Q: What does DFT (PBEsol) give for a 2-atom Cu cluster on Si(100)-(2×1), with one NH2 and one H on each dimer, and every NH2 on the same side of the row (lowest form found, unreacted with the surface) (remark: the same calculation in r2SCAN+rVV10 missed its lab check; may include a change of the surface itself; an atom lies within the surface; a much lower form may have been missed; rests on an intact structure that is metastable against reacting with the surface)?
A: The excess energy per atom relative to the bulk metal is 1.24 eV and the cluster binding energy per atom with respect to atoms in vacuum (> 0 if bound) is 2.84 eV.

Q: What does r2SCAN+rVV10 give for a 2-atom Mo cluster on α-cristobalite SiO2(101) at 4.9 F nm⁻² (putative global minimum, unreacted with the surface) (remark: this method missed its lab check)?
A: The excess energy per atom relative to the bulk metal is 4.50 eV and the cluster binding energy per atom with respect to atoms in vacuum (> 0 if bound) is 1.48 eV.